Calculated properties

Formula, Case, Method, Remark, ¹⁷O C_Q [MHz]
amorphous InGaZnO4, "O atom (bonded to 1 In and 2 Ga; 2.78 Å from the defect) at an O vacancy holding two H (charge 0; as two H on metals; the missing O was bonded to 3 In and 1 Zn; nearest metals Zn at 1.9 Å, In at 2.2 Å, In at 2.2 Å, In at 2.3 Å and Zn at 3.0 Å)", HSE06 on r²SCAN geometries, such values missed their lab check; a learned potential made the glass, 3.45